Simulation summary

Crystal  Symmetry  Case  Method  Surface energy [J/m^2]
AgV3O8  P21/m  (100) facet, O termination above O and VO  r²SCAN  0.4
CaAuIn  Pnma  (001) facet, Ca termination above Au  r²SCAN  0.9
VSiO3  C2/c  (110) facet, O termination above V  r²SCAN+U  1.3
Hf2Ag  I4/mmm  (001) facet, half a layer of Ag termination above Hf  r²SCAN  1.5
Gd6IrO12  R-3  (0001) surface, ending in 3 O over 3 O and 3 Gd  r²SCAN  0.9
RuZn3  I4/mmm  (114) facet, RuZn3 termination above RuZn3  r²SCAN  1.4
AsPO4  Pnma  (100) surface, ending in O (out of PO) over P (out of PO) and 2 O  r²SCAN+rVV10  0.5
cobalt disilicide  Cmce  (001) facet, half a layer of Si termination above Si  r²SCAN  2.4